Simulation summary

## ordered MnCl0.5I2.5 (Amm2)
HSE results
total magnetic moment per atom: 1.00 μB per atom

## FeCo4Ni8 (C2/m), (110) face, 9.5 Å film
GGA-PBEsol results
total magnetic moment per atom: 1.15 μB per atom

## MnGe (P6/mmm), (10-11) face, 10.8 Å film
r²SCAN+rVV10 results
total magnetic moment per atom: 1.46 μB per atom

## Ca2RhF8 (C2/m), (001) surface, 8.5 Å film
GGA-PBEsol results
total magnetic moment per atom: 0.09 μB per atom